Simulation summary

[PBEsol+D3(BJ)] Sr3Lu4O9 [R3], neutral Lu-on-Sr antisite (site 1 of 3), 32-atom cell, from the pure elements (remark: doubtful: it includes the strain energy of another functional's geometry): formation energy = 1.21 eV
[LDA] V11Mo [Immm], (001)-oriented surface, 12.6 Å slab: theoretical bandgap = 0.00 eV